Simulation summary

[OFR2] La3Pt2Si4 [No. 12]: density of states within about 0.4 eV of the Fermi energy = 0.583 states/eV per atom
[DFT-r2SCAN] Co4Rh [No. 187], substitutional Fe impurity at the Co site (site 1 of 5), x_Fe = 12.5%: density of states within about 0.4 eV of the Fermi energy = 0.908 states/eV per atom, DOS spin polarization near EF = -60.12 %, net μ_spin per cell = 16.63 μ_B, largest local spin magnetic moment μ_spin = 2.798 μ_B
[DFT-r2SCAN] Au4BaIn6 [No. 187] (remark: doubtful): density of states within about 0.4 eV of the Fermi energy = 0.367 states/eV per atom
[DFT-r2SCAN] Cr5B2Ge [I4/mcm], neutral C interstitial, 32-atom cell: density of states within about 0.4 eV of the Fermi energy = 0.900 states/eV per atom
[DFT-PBEsol] CdSe [No. 225], substitutional I impurity at the Se site, 1/16 substitution: density of states within about 0.4 eV of the Fermi energy = 0.087 states/eV per atom
[TM] V6WMo [P4/mmm], neutral V vacancy (site 3 of 3), 32-atom cell: density of states within about 0.4 eV of the Fermi energy = 1.294 states/eV per atom
[DFT-PBEsol] C2Hf7N2Ti [No. 25], substitutional W impurity at the Hf site (site 4 of 5), 1/21 substitution: density of states within about 0.4 eV of the Fermi energy = 0.482 states/eV per atom
[HSE12s] L12 MnPt3 [No. 221], substitutional Co impurity at the Mn site, 1/8 substitution (remark: doubtful: the run may have ended in a false, metastable or unconverged electronic or spin state): density of states within about 0.4 eV of the Fermi energy = 0.466 states/eV per atom, DOS spin polarization near EF = 0.70 %, net μ_spin per cell = 41.21 μ_B
[HSE12s] Si4C [Imm2], Ga substituting for Si (site 2 of 5), 1 in 40: density of states within about 0.4 eV of the Fermi energy = 0.065 states/eV per atom
[MS-B86bl] Mo2Si4TaTi [No. 25], neutral vacant Si site (next to 2 Mo, 6 Si, 2 Ta and 2 Ti), 32 atoms per supercell: density of states within about 0.4 eV of the Fermi energy = 0.516 states/eV per atom
[DFT-PBEsol] Al5PtTi [No. 123], neutral vacant Al site (12-fold site), 28 atoms per supercell: density of states within about 0.4 eV of the Fermi energy = 0.449 states/eV per atom
[DFT-HSE06] Hf14Si9Sr [No. 8], closely spaced impurity pair: density of states within about 0.4 eV of the Fermi energy = 0.390 states/eV per atom
[vdW-DF3-opt2] In3AlSb4 [P-1], neutral H interstitial, 32-atom cell: density of states within about 0.4 eV of the Fermi energy = 0.545 states/eV per atom
[DFT-HSE06] Sc4ZrN4 [I4/m], neutral Sc vacancy, 36-atom cell: density of states within about 0.4 eV of the Fermi energy = 0.228 states/eV per atom
[DFT (LDA)] Cu5O8Zn [No. 216], neutral Zn antisite on the Cu site (4-fold site), 28 atoms per supercell: density of states within about 0.4 eV of the Fermi energy = 0.979 states/eV per atom, net μ_spin per cell = 0.000 μ_B, largest local spin magnetic moment μ_spin = 0.000 μ_B
[DFT (LDA)] Ga2Ir3Mg3Zn [No. 189], substitutional Pt impurity at the Ir site, 1/9 substitution: density of states within about 0.4 eV of the Fermi energy = 0.299 states/eV per atom